Calculated properties

fcc Cu Σ9 (114)[1-10] symmetrical tilt grain boundary with Ni impurity, solute on the Cu site 2.1 Å away from the interface plane, boundary area of 1.08 nm² per solute atom by r2SCAN meta-GGA (remark: this method missed its lab check) => segregation energy relative to a substitutional site in bulk Cu (negative = favorable segregation) 0.02 eV
Se at the coincidence interface of Cu(111) with N-terminated TiN(111), one solute atom per 0.66 nm², matched at 4:3 surface cells, rotated by 30°, TiN strained by -2.4% and -2.4% by r2SCAN meta-GGA (remark: not checked against measurements; an idealized interface, with no sites tried inside the TiN) => E_seg at the most favorable segregation site, relative to a substitutional site in bulk Cu (negative if bound) 0.18 eV
Mg at the Cu(111)/Al-terminated wurtzite AlN(0001) coincidence interface, substituting at the Cu site of greatest compression, areal density one solute per 0.72 nm², 13:9 cell matching, rotation angle 13.9°, AlN in-plane strains of -2.2% and -2.2% by r2SCAN meta-GGA (remark: not checked against measurements; an idealized interface, with no sites tried inside the AlN) => segregation energy relative to a substitutional site in bulk Cu (negative = favorable segregation) 0.11 eV